a-InGaZnO<sub>4</sub>, O atom (bonded to 2 In and 2 Ga at 1.87 to 2.26 Å), non-defective cell, melt-quench realization 8
functional: LAK on r2SCAN geometries
remark: such values missed their lab check; a learned potential made the glass
¹⁷O QCC (C_Q): 1.57 MHz